tetragonal YInN2 (P4/mmm), neutral nitrogen vacancy (V_N) (next to 2 In and 4 Y), 32-atom simulation cell, with respect to the elemental phases
functional: PET-MAD-S 1.6 (machine-learned potential)
formation energy: 2.2 eV

monoclinic CoC2N2S2 (C2/m), neutral carbon-on-cobalt antisite (C_Co), 28-atom simulation cell, with respect to the elemental phases
functional: DFT-LDA
remark: doubtful: it includes the strain energy of another functional's geometry
formation energy: 4.8 eV